Relaxed structures from a DFT study of the reaction O-H* + O-SiH3* → (O)2SiH2* + H2 (later ligand exchange; following O-H* + SiH3(NiPr2) → O-SiH3* + HNiPr2; the grafted Si is bonded to one O of the surface) on hydroxylated monoclinic HfO2(001), with 7.6 bridging OH per nm²

They can include metastable forms, forms that only their symmetry keeps from distorting, and reference structures, such as a clean host or a free molecule. Many lattices were held, and may come from another functional. Learned potentials proposed many of the starting structures, and made any amorphous part.

A slab (18 H, 32 Hf, 72 O and 1 Si atoms), relaxed in r2SCAN+rVV10 with the first 36 atoms held:
123
Lattice="10.179 0 0 0 10.3684 0 0 0 25" pbc="T T F"
H 3.292 1.962 6
H 8.381 1.962 6.001
H 3.289 7.146 6
H 8.379 7.145 6
O 3.831 1.323 6.473
O 8.92 1.323 6.473
O 3.829 6.508 6.472
O 8.919 6.507 6.472
H 0.565 0.193 6.641
H 5.654 0.192 6.641
H 0.564 5.377 6.64
H 5.653 5.374 6.643
O 4.339 3.886 6.775
O 9.429 3.885 6.775
O 4.34 9.069 6.774
O 9.429 9.069 6.774
O 1.188 0.791 7.1
O 6.277 0.791 7.099
O 1.187 5.975 7.099
O 6.276 5.973 7.1
Hf 2.993 4.966 7.691
Hf 8.083 4.966 7.691
Hf 2.994 10.15 7.691
Hf 8.083 10.15 7.691
Hf 5.069 2.405 7.925
Hf 10.159 2.406 7.924
Hf 5.069 7.59 7.924
Hf 10.158 7.59 7.924
O 1.733 3.438 8.218
O 6.823 3.437 8.218
O 1.733 8.621 8.218
O 6.823 8.621 8.218
O 3.591 1.225 9.029
O 8.681 1.225 9.029
O 3.591 6.409 9.028
O 8.681 6.409 9.028
O 4.034 3.887 9.307
O 9.122 3.887 9.308
O 4.033 9.072 9.306
O 9.123 9.072 9.306
O 0.812 1.646 9.831
O 5.901 1.646 9.83
O 0.812 6.829 9.829
O 5.902 6.829 9.831
Hf 2.464 2.771 10.196
Hf 7.551 2.772 10.197
Hf 2.462 7.957 10.195
Hf 7.553 7.956 10.196
Hf 4.695 0.217 10.652
Hf 9.786 0.217 10.652
Hf 4.698 5.401 10.652
Hf 9.786 5.401 10.651
O 1.297 4.259 10.938
O 6.387 4.261 10.942
O 1.297 9.447 10.938
O 6.387 9.448 10.936
O 3.127 1.327 11.596
O 8.216 1.328 11.595
O 3.128 6.511 11.593
O 8.216 6.51 11.594
O 3.621 3.836 11.867
O 8.708 3.839 11.87
O 3.617 9.023 11.864
O 8.708 9.022 11.863
O 0.355 0.902 12.53
O 5.447 0.9 12.527
O 0.359 6.084 12.521
O 5.445 6.082 12.529
Hf 2.053 4.946 12.808
Hf 7.143 4.95 12.814
Hf 2.052 10.133 12.81
Hf 7.143 10.134 12.804
Hf 4.283 2.398 13.268
Hf 9.372 2.403 13.266
Hf 4.275 7.581 13.261
Hf 9.373 7.578 13.261
O 0.86 3.503 13.614
O 5.955 3.499 13.619
O 0.858 8.687 13.61
O 5.945 8.688 13.606
O 2.709 1.279 14.164
O 7.796 1.284 14.164
O 2.701 6.461 14.16
O 7.795 6.47 14.163
O 3.169 3.943 14.424
O 8.261 3.958 14.437
O 3.166 9.128 14.424
O 8.255 9.134 14.419
O 4.984 6.948 15.245
O 10.078 6.937 15.24
O 4.999 1.752 15.262
O 10.077 1.764 15.258
Hf 1.673 2.763 15.529
Hf 6.764 2.762 15.534
Hf 1.669 7.941 15.528
Hf 6.752 7.945 15.509
Hf 3.74 0.21 15.782
Hf 8.834 0.215 15.765
Hf 3.74 5.398 15.776
Hf 8.823 5.409 15.798
O 0.471 4.398 16.318
O 5.564 4.399 16.31
O 0.489 9.6 16.293
O 5.576 9.584 16.325
O 2.389 1.294 16.706
O 7.477 1.272 16.711
H 6.186 5.037 16.731
O 7.4 6.447 16.688
O 2.395 6.48 16.706
H 6.207 10.23 16.716
H 1.087 5.001 16.786
H 1.106 10.207 16.757
O 8.066 8.966 16.947
O 2.908 3.848 16.975
O 8.003 3.84 16.986
O 2.912 9.03 16.975
H 3.431 3.203 17.46
H 8.539 3.2 17.463
H 3.42 8.382 17.471
H 9.659 7.199 18.04
Si 8.675 8.288 18.316
H 9.412 9.362 19.034
H 7.601 7.775 19.192

A slab (18 H, 32 Hf, 72 O and 1 Si atoms), relaxed in r2SCAN+rVV10 with the first 36 atoms held:
123
Lattice="10.179 0 0 0 10.3684 0 0 0 27.5" pbc="T T F"
H 3.292 1.962 6
H 8.381 1.962 6.001
H 3.289 7.146 6
H 8.379 7.145 6
O 3.831 1.323 6.473
O 8.92 1.324 6.473
O 3.829 6.508 6.472
O 8.919 6.507 6.472
H 0.565 0.193 6.641
H 5.654 0.192 6.641
H 0.564 5.377 6.64
H 5.653 5.374 6.643
O 4.339 3.886 6.775
O 9.429 3.885 6.775
O 4.34 9.07 6.774
O 9.429 9.07 6.774
O 1.188 0.791 7.1
O 6.277 0.791 7.099
O 1.187 5.975 7.099
O 6.276 5.973 7.1
Hf 2.993 4.966 7.691
Hf 8.083 4.966 7.691
Hf 2.994 10.15 7.691
Hf 8.083 10.15 7.691
Hf 5.069 2.406 7.925
Hf 10.158 2.406 7.924
Hf 5.069 7.59 7.924
Hf 10.158 7.59 7.924
O 1.733 3.438 8.218
O 6.823 3.437 8.218
O 1.733 8.621 8.218
O 6.823 8.621 8.218
O 3.591 1.225 9.029
O 8.681 1.225 9.029
O 3.592 6.409 9.028
O 8.681 6.409 9.028
O 4.035 3.887 9.308
O 9.12 3.887 9.311
O 4.034 9.072 9.303
O 9.125 9.071 9.302
O 0.812 1.649 9.83
O 5.9 1.649 9.828
O 0.809 6.83 9.833
O 5.904 6.829 9.832
Hf 2.465 2.771 10.196
Hf 7.549 2.775 10.2
Hf 2.463 7.956 10.191
Hf 7.556 7.957 10.195
Hf 4.693 0.219 10.647
Hf 9.788 0.217 10.647
Hf 4.704 5.398 10.654
Hf 9.784 5.399 10.654
O 1.298 4.262 10.934
O 1.3 9.453 10.926
O 6.389 9.454 10.924
O 6.39 4.259 10.954
O 3.126 1.328 11.595
O 8.215 1.329 11.596
O 3.129 6.509 11.593
O 8.213 6.51 11.608
O 8.708 9.018 11.849
O 3.624 3.837 11.867
O 8.707 3.838 11.883
O 3.614 9.022 11.854
O 0.349 0.894 12.528
O 5.451 0.912 12.514
O 0.355 6.074 12.523
O 5.45 6.083 12.53
Hf 2.05 4.937 12.806
Hf 7.152 4.949 12.836
Hf 2.048 10.131 12.803
Hf 7.153 10.153 12.783
Hf 4.258 7.572 13.245
Hf 4.288 2.399 13.269
Hf 9.37 2.396 13.281
Hf 9.368 7.571 13.261
O 0.869 3.484 13.602
O 5.962 3.503 13.632
O 0.858 8.675 13.587
O 5.925 8.709 13.577
O 2.711 1.274 14.159
O 7.79 1.281 14.175
O 2.694 6.454 14.156
O 7.779 6.467 14.207
O 3.172 3.939 14.424
O 3.164 9.124 14.414
O 8.248 9.149 14.384
O 8.284 3.958 14.47
O 5.007 1.749 15.248
O 4.982 6.945 15.228
O 10.076 6.942 15.219
O 10.078 1.739 15.255
Hf 6.71 8.011 15.44
Hf 6.781 2.749 15.534
Hf 1.67 2.75 15.518
Hf 1.675 7.943 15.52
Hf 3.737 0.217 15.772
Hf 8.835 0.178 15.791
Hf 3.731 5.399 15.775
Hf 8.842 5.431 15.858
O 0.468 4.373 16.275
O 5.546 4.375 16.319
O 0.508 9.602 16.256
O 5.578 9.612 16.311
O 2.411 1.309 16.71
O 7.487 1.265 16.725
O 2.407 6.495 16.701
H 6.211 10.245 16.724
H 1.05 4.927 16.831
O 7.407 6.586 16.761
H 1.111 10.172 16.775
H 6.128 4.888 16.906
O 8.061 8.884 16.901
O 2.88 3.86 16.978
O 7.95 3.876 17.018
O 2.918 9.036 16.963
H 3.397 3.209 17.459
H 3.399 8.396 17.495
H 8.439 3.267 17.579
H 9.455 6.347 17.68
Si 8.496 7.603 17.928
H 9.659 8.321 18.561
H 7.605 7.328 19.081

A slab (18 H, 32 Hf, 72 O and 1 Si atoms), relaxed in r2SCAN+rVV10 with the first 36 atoms held:
123
Lattice="10.179 0 0 0 10.3684 0 0 0 27.5" pbc="T T F"
H 3.292 1.962 6
H 8.381 1.962 6.001
H 3.289 7.146 6
H 8.379 7.145 6
O 3.831 1.323 6.473
O 8.92 1.324 6.473
O 3.829 6.508 6.472
O 8.919 6.507 6.472
H 0.565 0.193 6.641
H 5.654 0.192 6.641
H 0.564 5.377 6.64
H 5.653 5.374 6.643
O 4.339 3.886 6.775
O 9.429 3.885 6.775
O 4.34 9.07 6.774
O 9.429 9.07 6.774
O 1.188 0.791 7.1
O 6.277 0.791 7.099
O 1.187 5.975 7.099
O 6.276 5.973 7.1
Hf 2.993 4.966 7.691
Hf 8.083 4.966 7.691
Hf 2.994 10.15 7.691
Hf 8.083 10.15 7.691
Hf 5.069 2.406 7.925
Hf 10.158 2.406 7.924
Hf 5.069 7.59 7.924
Hf 10.158 7.59 7.924
O 1.733 3.438 8.218
O 6.823 3.437 8.218
O 1.733 8.621 8.218
O 6.823 8.621 8.218
O 3.591 1.225 9.029
O 8.681 1.225 9.029
O 3.592 6.409 9.028
O 8.681 6.409 9.028
O 4.035 3.889 9.307
O 9.121 3.886 9.306
O 4.036 9.072 9.304
O 9.123 9.07 9.304
O 5.902 1.648 9.828
O 0.809 1.653 9.834
O 0.806 6.835 9.833
O 5.903 6.83 9.832
Hf 2.466 2.772 10.197
Hf 7.552 2.775 10.196
Hf 2.46 7.96 10.189
Hf 7.553 7.957 10.199
Hf 9.792 0.212 10.644
Hf 4.699 0.218 10.651
Hf 4.695 5.404 10.651
Hf 9.787 5.396 10.655
O 1.302 4.265 10.927
O 6.385 4.267 10.941
O 6.389 9.447 10.937
O 1.312 9.464 10.919
O 3.128 1.326 11.603
O 8.22 1.322 11.586
O 3.126 6.519 11.587
O 8.208 6.511 11.62
O 3.623 3.838 11.869
O 8.7 3.835 11.866
O 3.622 9.023 11.86
O 8.71 9.018 11.861
O 0.352 0.884 12.531
O 5.457 0.905 12.514
O 0.348 6.062 12.519
O 5.443 6.097 12.532
Hf 2.06 4.942 12.81
Hf 7.125 4.945 12.814
Hf 2.051 10.127 12.811
Hf 7.169 10.165 12.794
Hf 4.277 2.386 13.275
Hf 9.391 2.397 13.262
Hf 4.239 7.582 13.251
Hf 9.366 7.559 13.266
O 0.872 8.63 13.538
O 0.87 3.51 13.607
O 5.955 3.492 13.607
O 5.934 8.711 13.609
O 2.742 6.429 14.14
O 2.686 1.275 14.178
O 7.825 1.286 14.154
O 7.734 6.455 14.241
O 3.181 3.929 14.444
O 8.279 3.945 14.423
O 3.152 9.126 14.419
O 8.256 9.142 14.418
O 5.015 1.716 15.22
O 10.069 6.865 15.195
O 10.087 1.804 15.253
O 5.014 6.962 15.281
Hf 6.7 8.046 15.421
Hf 6.775 2.699 15.511
Hf 1.691 2.774 15.546
Hf 1.598 8.045 15.547
Hf 3.701 0.222 15.806
Hf 8.953 0.181 15.808
Hf 8.864 5.343 15.755
Hf 3.715 5.43 15.782
O 0.426 9.498 16.149
O 0.471 4.426 16.313
O 5.56 4.358 16.289
O 5.578 9.626 16.301
O 7.482 1.266 16.702
H 1.1 5.091 16.691
O 2.349 6.5 16.681
H 6.222 10.29 16.656
O 2.498 1.416 16.75
O 7.592 6.574 16.888
O 2.892 3.929 17.014
O 7.978 3.874 17
H 6.103 4.752 16.988
O 2.939 9.046 16.996
O 8.007 8.995 17.001
H 3.417 3.228 17.412
H 3.472 8.365 17.416
H 8.476 3.22 17.501
Si 8.297 7.689 17.906
H 0.13 0.798 17.991
H 9.727 7.33 18.093
H 9.63 1.026 18.226
H 7.595 7.727 19.206

A slab (18 H, 32 Hf, 72 O and 1 Si atoms), relaxed in r2SCAN+rVV10 with the first 36 atoms held:
123
Lattice="10.179 0 0 0 10.3684 0 0 0 27.5" pbc="T T F"
H 3.292 1.962 6
H 8.381 1.962 6.001
H 3.289 7.146 6
H 8.379 7.145 6
O 3.831 1.323 6.473
O 8.92 1.324 6.473
O 3.829 6.508 6.472
O 8.919 6.507 6.472
H 0.565 0.193 6.641
H 5.654 0.192 6.641
H 0.564 5.377 6.64
H 5.653 5.374 6.643
O 4.339 3.886 6.775
O 9.429 3.885 6.775
O 4.34 9.07 6.774
O 9.429 9.07 6.774
O 1.188 0.791 7.1
O 6.277 0.791 7.099
O 1.187 5.975 7.099
O 6.276 5.973 7.1
Hf 2.993 4.966 7.691
Hf 8.083 4.966 7.691
Hf 2.994 10.15 7.691
Hf 8.083 10.15 7.691
Hf 5.069 2.406 7.925
Hf 10.158 2.406 7.924
Hf 5.069 7.59 7.924
Hf 10.158 7.59 7.924
O 1.733 3.438 8.218
O 6.823 3.437 8.218
O 1.733 8.621 8.218
O 6.823 8.621 8.218
O 3.591 1.225 9.029
O 8.681 1.225 9.029
O 3.592 6.409 9.028
O 8.681 6.409 9.028
O 4.033 3.886 9.314
O 9.118 3.878 9.311
O 4.028 9.07 9.313
O 9.122 9.067 9.307
O 0.829 1.622 9.807
O 5.908 1.638 9.821
O 0.831 6.802 9.785
O 5.91 6.822 9.822
Hf 2.462 2.768 10.198
Hf 7.546 2.777 10.204
Hf 2.457 7.949 10.192
Hf 7.549 7.961 10.2
Hf 9.787 0.22 10.646
Hf 9.791 5.406 10.639
Hf 4.692 0.224 10.654
Hf 4.704 5.405 10.656
O 1.28 4.232 10.952
O 6.386 4.257 10.963
O 1.269 9.406 10.97
O 6.369 9.432 10.954
O 3.13 1.331 11.599
O 8.219 1.332 11.599
O 3.143 6.519 11.589
O 8.218 6.511 11.608
O 8.709 3.848 11.897
O 3.615 3.853 11.882
O 3.604 9.034 11.882
O 8.697 9.034 11.864
O 0.42 6.169 12.412
O 5.475 0.945 12.494
O 0.386 0.952 12.478
O 5.472 6.124 12.517
Hf 2.041 4.95 12.811
Hf 7.15 4.96 12.842
Hf 2.029 10.126 12.824
Hf 7.155 10.159 12.803
Hf 4.288 2.397 13.272
Hf 9.38 2.389 13.28
Hf 4.259 7.581 13.259
Hf 9.361 7.55 13.255
O 5.941 3.543 13.642
O 5.883 8.777 13.647
O 0.82 3.56 13.66
O 0.755 8.799 13.71
O 2.731 6.447 14.147
O 2.708 1.27 14.159
O 7.814 1.279 14.182
O 7.775 6.466 14.216
O 3.165 3.927 14.447
O 8.223 9.135 14.432
O 8.289 3.932 14.493
O 3.116 9.098 14.451
O 0.055 6.662 14.968
O 0.011 1.602 15.209
O 5.027 1.715 15.212
O 5.041 6.916 15.247
Hf 1.689 2.765 15.533
Hf 6.755 2.788 15.531
Hf 6.679 8.084 15.479
Hf 1.604 7.937 15.553
Hf 3.692 0.233 15.786
Hf 8.827 0.212 15.837
Hf 3.729 5.423 15.782
Hf 8.93 5.405 15.826
O 0.41 4.231 16.412
O 5.504 4.353 16.355
O 5.431 9.562 16.395
O 10.139 8.867 16.521
O 2.508 1.429 16.745
O 7.552 1.414 16.721
O 2.453 6.555 16.709
O 7.795 6.829 16.757
O 2.851 3.948 17.025
H 0.984 4.701 17.043
O 2.687 9.158 16.972
O 7.811 9.154 17.009
H 6.071 10.034 16.96
O 7.872 4.022 17.069
H 6.07 4.693 17.067
H 9.915 6.636 17.41
Si 8.981 7.954 17.415
H 3.363 3.256 17.456
H 8.335 3.378 17.613
H 3.089 8.547 17.596
H 0.17 0.723 17.874
H 9.661 0.937 18.102
H 9.03 8.105 18.884
